Calculated properties

Task: estimate the r2SCAN result for Sb_i in a-Si:H ([H] = 10 at.%) (q = +1, mean over supercells) (remark: not checked against measurements; a learned potential made the glass; a saddle is unconfirmed; a lower path may be missing; the glass settles at the lowest site, which raises the barrier).
Answer: activation barrier for moving 10 Å from the ground-state site 3.25 eV

Q: What does r²SCAN+rVV10 give for the short-circuited TiB₂/wz-Zn₀.₆₇Mg₀.₃₃O/TiB₂ heterostructure (B-terminated electrodes, all layers (0001)-oriented) (8 cation layers thick, ordered alloy with zigzag minority-cation chains, AlB₂-type TiB₂ strained to match the film, abrupt interfaces, single domain) (remark: not checked against measurements; the electrode is strained by up to 7.3%; an electrode reconstructed; carriers spilled into the film in r2SCAN+rVV10, so barriers and fields reflect a pinned band edge, not the interface)?
A: The out-of-plane electric field Ez inside the film (negative if antiparallel to P) is 13.0 MV/cm.

Q: What does PBEsol on HSE06 geometries give for hafnium on the yttrium site complexed with a native oxygen interstitial (Hf_Y–Oᵢ) in bixbyite Y₂O₃ (charge 0, spin 1/2, on the Y site with 6 O at a mean 2.28 Å, about C1 symmetry, nucleus: Y with 7 O at 2.24 to 2.49 Å, 2.29 Å from the atom with the most spin) (remark: this charge is never the stable one)?
A: The net spin within the atom's Voronoi cell is -0.003 electrons.

Task: estimate the DD-PBE0 on HSE06 geometries result for lutetium on the hafnium site complexed with lutetium on the hafnium site (LuHf–LuHf) in monoclinic HfO₂ [P2₁/c] (charge -1, spin 1/2, about C1 symmetry, nucleus: Hf with 7 O at 2.05 to 2.21 Å, 2.1 Å from the atom with the most spin) (remark: this charge is never the stable one; the isotropic part lacks core polarization).
Answer: isotropic hyperfine coupling constant of ¹⁷⁷Hf -20.7 MHz and ¹⁷⁷Hf dipolar HFC A_dip (A∥ = A_iso + 2A_dip) -0.77 MHz